[ωB97M-V//ωB97X-D3(BJ)] gas-phase dissociation Rh(C4H6)⁺ → Rh + 1,3-C4H6⁺, ligand: butadiene (remark: not checked against measurements; a ground state's spin is unsure; an atom's spin-orbit lowering may be too small): reaction energy for dissociation at 0 K = 4.63 eV
[B3LYP-D4/C-PCM] oxidative attack by H2O2 on the Si–H bond of Si(OH)3-H in water, 3 additional explicit water molecules, 1 M etchant, stepwise oxidation (remark: this method missed its lab check): ΔG(lower → upper point) at T = 25 °C using the barrier-determining pair from ωB97M-V = 104.6 kJ/mol
[HSE06] HfO2 in the monoclinic P21/c phase with cation-site fractions of 12.5% Y and 6.25% Ce and a compensating O-site vacancy fraction of 3.12%, cell and ions relaxed to zero stress, single Hf26Y4Ce2O62 SQS cell: mean static k value at fixed strain = 17.6, minimum principal static dielectric constant (clamped, constant strain) = 15.8, ε_2^S (static, ε_1^S ≤ ε_2^S ≤ ε_3^S, principal values) = 17.6, largest principal static dielectric constant at fixed strain = 19.3
[one-shot HSE06 on r2SCAN+rVV10 orbitals and geometries] isolated slab with 8 metal-atom layers built from bulk P21/c ZrO2 in the (010) orientation, pristine surface (remark: this method missed its lab check; the k-mesh can miss a band edge): IP (bulk VBM, average of both sides) = 8.81 eV
[detailed balance with unit sticking on optB88-vdW//rev-vdW-DF2] adsorbed C2H4 on β-phase Mo2N(001) with a mixed Mo–N termination (remark: the same calculation in rev-vdW-DF2 missed its lab check on binding energies): log₁₀ of the desorption rate coefficient in s⁻¹ at 200 °C = 1.3, log₁₀ of the desorption rate coefficient in s⁻¹ at 300 °C = 4.0, log₁₀ of the desorption rate coefficient in s⁻¹ at 400 °C = 5.8
[r2SCAN on r2SCAN+rVV10 geometries] hydrogenated a-SiCN containing 21 atom % H (Si46N32C26H28 supercell), reaction Si-C + HF → Si-F + H-C of one molecule with one Si-C bond, a single 1.91 Å bond, picked for its low product energy, between the attacked Si (bound to 2 N, 2 C) and the leaving C (bound to 1 H, 3 Si, angles to the bond 84°, 114°, 122°) (remark: the same calculation in r2SCAN+rVV10 missed its lab check on reaction energies; the glass is a bond-switching model; this glass's gap and easiest reactions may be those of defects): energy change on reaction, starting from the free gas and the gas-free glass (negative when favoured) = -2.21 eV
[LAK on r2SCAN geometries] amorphous oxide with a metal composition of In:Ga:Zn = 1:1:4, In atom (bonded to 5 O at 2.10 to 2.27 Å), no defects, quench #3 (remark: such values missed their lab check, which had only other elements; a learned potential made the glass): indium-115 quadrupolar coupling C_Q = -104 MHz
[transition-state theory on optB88-vdW//r2SCAN+rVV10] bare Mo(110), reaction Ru(tmm)(CO)3 → Ru(tmm)(CO)2* + CO* (Ru(tmm)(CO)3 = tricarbonyl(trimethylenemethane)ruthenium) at a full inhibitor layer of butylphosphonic acid (bound by BuPO3H2 → PC4H10O3* + ½ H2; 5.9 per nm²), 1.54 nm² cell, gas at 10 Pa (remark: not checked against measurements; a surface atom is drawn up, over an unknown barrier; from a constrained structure, not a true saddle; its electronic state is in doubt; the final products' energy is unknown; the inhibitors move aside, over an unknown barrier; with estimated vibrations): log₁₀ of the net reaction rate per surface site (s⁻¹) at 150 °C, side reactions ignored = -118.0, log₁₀ of the net reaction rate per surface site (s⁻¹) at 250 °C, side reactions ignored = -96.0, log₁₀ of the net reaction rate per surface site (s⁻¹) at 350 °C, side reactions ignored = -81.0
[r2SCAN] amorphous Ga2O3, O atom (bonded to 3 Ga; 3.34 Å from the defect) at interstitial H (charge +1; as a hydroxyl; nearest metals Ga at 2.4 Å, Ga at 2.4 Å, Ga at 2.7 Å, Ga at 2.7 Å and Ga at 2.7 Å) (remark: such values missed their lab check; a learned potential made the glass): oxygen-17 quadrupolar coupling C_Q = 4.53 MHz, asymmetry η_Q of the quadrupole coupling tensor = 0.28
[transition-state theory on rev-vdW-DF2//r2SCAN+rVV10] NH2/NH-terminated amorphous Si3N4 (4.3 NH2/nm², 4.3 NH/nm²), reaction RuO4 → RuO4* (in which the surface's Si-N bond parts) at a full inhibitor layer of butyltrihydroxysilane (bound by Si(nBu)(OH)3 + NH2* → SiC4H11O3* + NH3; 3.4 per nm²), 1.16 nm² slab cell, gas phase at 10 Pa (remark: not checked against measurements; a structure isn't fully relaxed; from a constrained structure, not a true saddle; its edge-sharing tetrahedra may be unusually reactive; its electronic state is in doubt; one patch of a glass that a learned potential made; the slab has a lower form; with estimated vibrations): log10 of the surface reaction rate constant relative to the adsorbed state, k in s⁻¹, T = 250 °C = -19.9
[r2SCAN+rVV10//rev-vdW-DF2] Ir(cod)Cp adsorbed on Ir(211), cod: 1,5-cyclooctadiene (remark: the same calculation in rev-vdW-DF2 missed its lab check): formation energy (against Ir(cod)Cp(g)) = -2.62 eV, formation energy, ΔE_form, using solid Ir, CH4 gas and H2 gas as references = 13.43 eV
[HSE06] silicon, Zr in an interstitial position (Zr_i), charge +1, spin 3/2, about Td symmetry, nucleus: Si with 4 Si at 2.32 to 2.47 Å and 1 Zr at 2.53 Å, 2.53 Å from the atom with the most spin, mean of 4 alike (remark: the isotropic part lacks core polarization): smallest-magnitude principal value of the ²⁹Si hyperfine tensor = -1.11 MHz, intermediate-magnitude principal value of the ²⁹Si hyperfine tensor = -1.11 MHz, largest-magnitude principal component of A(²⁹Si) = -3.64 MHz